Calculated properties

| formula | symmetry | system | method | remark | result |
|---|---|---|---|---|---|
| neutral C atom interacting with a neutral Ge atom in vacuum | - | energetically most favorable electronic state identified | scalar-relativistic r2SCAN | - | ΔE from the lowest to the next-lowest electronic configuration found at R = 1.3 Å 0.84 eV; ΔE from the lowest to the next-lowest electronic configuration found at R = 1.4 Å 0.14 eV; ΔE from the lowest to the next-lowest electronic configuration found at R = 1.5 Å 0.42 eV |
| Sb in place of one Zr atom 4.6 Å below the Si-terminated ZrSi2(021) surface | - | axes c < a < b | RPBE on rescaled rev-vdW-DF2 geometries | the same calculation in rev-vdW-DF2 missed its lab check on pure metals; metastable, as a structure with a displaced host atom lies lower | substitution energy of Sb for Zr (Sb referenced to gas-phase SbH<sub>3</sub> minus 3/2 H<sub>2</sub>, Zr to solid Zr) 3.79 eV |
| hydroxylated m-ZrO<sub>2</sub>(-111) with 4.5 × 10¹⁴ bridging OH/cm² | - | RuO4 adsorbed, lateral cell area: 1.33 nm² | transition-state theory on r2SCAN+rVV10 | not checked against measurements; includes a rearrangement of the surface | activation energy of non-dissociative desorption at 250 °C (Arrhenius) 1.35 eV; log10(A<sub>des</sub> / s⁻¹) for molecular desorption at 250 °C 17.4; log10(k<sub>des</sub>/s⁻¹) for molecular desorption at 150 °C 1.2; log10(k<sub>des</sub>/s⁻¹) for molecular desorption at 250 °C 4.3; log10(k<sub>des</sub>/s⁻¹) for molecular desorption at 350 °C 6.4; log10(k<sub>des</sub>/s⁻¹) for molecular desorption at 450 °C 7.9 |
| amorphous InGaZnO<sub>4</sub> | - | O atom (bonded to 2 In and 2 Zn; 3.17 Å from the defect) at an O vacancy holding one H (charge +1; as H on metal; the missing O was bonded to 1 In and 2 Zn; nearest metals Zn at 2.0 Å, In at 2.1 Å, Zn at 2.3 Å, Ga at 2.8 Å and Ga at 3.0 Å) | HSE06 on r2SCAN geometries | such values missed their lab check; a learned potential made the glass | ¹⁷O quadrupolar coupling constant C_Q 3.45 MHz |
| amorphous SiO2 with 4.1 OH per nm² | - | bis(ethylcyclopentadienyl)ruthenium adsorbed on a full inhibitor layer of 2,2,6,6-tetramethyl-3,5-heptanedione (enol) (bound by Hthd + OH* → C11H19O2* + H2O; 1.4 per nm²), less one molecule per cell,, 1.45 nm² cell | transition-state theory on optB88-vdW//r2SCAN+rVV10 | not checked against measurements; one patch of a glass that a learned potential made; the slab has a lower form; with estimated vibrations | activation energy of non-dissociative desorption at 250 °C (Arrhenius) 1.26 eV; log10(k<sub>des</sub>/s⁻¹) for molecular desorption at 150 °C 3.3; log10(k<sub>des</sub>/s⁻¹) for molecular desorption at 250 °C 6.2; log10(k<sub>des</sub>/s⁻¹) for molecular desorption at 350 °C 8.1 |
| aqueous-phase Si–C scission by HF in the Si(OH)<sub>3</sub>-C(SiH<sub>3</sub>)<sub>3</sub> cluster model of SiC or SiCO | - | associative pathway, 3 additional explicit waters, etchant concentration 1 mol/L | PBE0-D3(BJ)/SMD//B3LYP-D4 | this method missed its lab check; rough, as its top isn't a saddle | activation free energy at 25 °C (largest rise from the reactants or any earlier minimum) 101.8 kJ mol⁻¹; lg(k/s⁻¹) per bond from Eyring theory at 25 °C and c(etchant) = 1 mol/L -5.0 |
| (0001)-oriented α-Al<sub>2</sub>O<sub>3</sub> with a hydroxylated surface, 15.3 bridge-bonded OH per nm² | - | reaction O-H* + O-ZnEt* → (O)2Zn* + C2H6 (later ligand exchange; following O-H* + ZnEt2 → O-ZnEt* + C2H6; the grafted Zn is bonded to one O and two OH of the surface), 1.37 nm² slab cell | r2SCAN+rVV10 | - | d(H–C) at the TS (bond formed) 1.45 Å; d(Zn–O) at the TS (bond formed) 2.00 Å; R(O-H) in the transition-state geometry, bond broken 1.23 Å; R(Zn-C) in the transition-state geometry, bond broken 2.19 Å; lower bound on the size of the imaginary frequency along the reaction coordinate at the TS 1311 cm-1 |
| dissociative attachment process e + InCl<sub>2</sub>(NH<sub>2</sub>) → Cl⁻ + InCl(NH<sub>2</sub>) in the gas phase | - | - | PBE0-D3(BJ)//ωB97X-D3(BJ) | not checked against measurements | 0 K thermochemical threshold energy 0.26 eV |
| Ni5Ga3Sn2 | Cmcm | r2SCAN structure, axes a < c < b | r2SCAN meta-GGA | - | average carrier speed at the Fermi level 5.71 ×10⁵ m/s |
| the gas-phase dissociative ionization e⁻ + AlMe2(iBu) → AlMe2 + iBu⁺ (rearranged) + 2 e⁻ | - | - | ωB97M-V//ωB97X-D3(BJ) | not checked against measurements | 0 K thermochemical threshold energy 9.81 eV |
| gas-phase dissociation Hacac → acac + H | - | parent molecule: acetylacetone (enol), acac: the neutral radical of the acetylacetonato ligand | ωB97M-V//ωB97X-D3(BJ) | not checked against measurements | bond dissociation energy at 0 K 4.04 eV |
| wurtzite-type Al<sub>0.75</sub>Sc<sub>0.25</sub>N(0001) capacitor with Si-terminated CoSi<sub>2</sub>(111) electrodes at zero bias | - | 8 cation planes thick, ordered alloy with zigzag chains of the rarer cation, fluorite-type CoSi2 strained to fit the film, abrupt single-domain model | PBEsol with a finer k-mesh on r2SCAN+rVV10 geometries | the same calculation in HSE06 missed its lab check; an electrode reconstructed | Φ<sub>n</sub> (P pointing away from the interface) 1.14 eV; φ<sub>Bn</sub> at the interface where P points from the film into the electrode 1.54 eV; Schottky barrier for holes Φ<sub>Bp</sub> (P away from the contact) 2.45 eV; hole Schottky barrier height with polarization pointing toward the interface 2.05 eV |
| amorphous oxide with a metal composition of In:Ga:Zn = 2:2:1 | - | O atom (of a hydroxyl; neighbours Zn at 2.01 Å (which has 4 O), In at 2.14 Å (6 O), In at 2.54 Å (6 O); H at 0.981 Å; 0.98 Å from the defect) at interstitial H (charge -1; as a hydroxyl; nearest metals Zn at 2.5 Å, In at 2.7 Å, Zn at 2.7 Å, In at 3.0 Å and Ga at 3.1 Å) | LAK on r2SCAN geometries | such values missed their lab check; a learned potential made the glass; metals trap two of the electrons, and in HSE06 such forms are almost never as stable as charge +1 | ¹⁷O quadrupolar coupling constant C_Q -5.99 MHz; asymmetry η<sub>Q</sub> of the quadrupole coupling tensor 0.36 |
| clean C54-TiSi<sub>2</sub>(001) surface | - | reaction Ru(tmm)(CO)3 → Ru(tmm)(CO)2* + CO* (Ru(tmm)(CO)3 = tricarbonyl(trimethylenemethane)ruthenium) at a full inhibitor layer of 3-hexyne (bound by hexyne → C6H9* + H*; 2.6 per nm²), less one molecule per cell,, 1.57 nm² surface unit cell, gas-phase pressure of 10 Pa | transition-state theory on r2SCAN+rVV10 | not checked against measurements; the slab has a lower form; with estimated vibrations | log₁₀ of the forward reaction rate per surface site (s⁻¹) at 250 °C, back reaction ignored 4.2 |
| HZO | P-1, no. 2 | titanium replacing hafnium, chemically ordered alloy | DD-RSH-CAM | this charge state isn't settled | distance between Ti and its nearest neighbor O in the -2 charge state 2.15 Å; off-centre displacement of the Ti atom at charge -2 0.05 Å |
| gaseous RuH2F2 | - | name: difluorodihydridoruthenium | binary-encounter-Bethe (BEB) theory on Hartree-Fock orbitals with an ωB97M-V threshold | not checked against measurements; Hartree-Fock's electronic state may differ from DFT's | total electron impact ionisation cross-section at 12 eV 0.0348 Å²; total electron impact ionisation cross-section at 15 eV 0.207 Å²; total electron impact ionisation cross-section at 20 eV 1.33 Å²; total electron impact ionisation cross-section at 30 eV 3.60 Å²; total electron impact ionisation cross-section at 50 eV 5.77 Å²; total electron impact ionisation cross-section at 70 eV 6.58 Å² |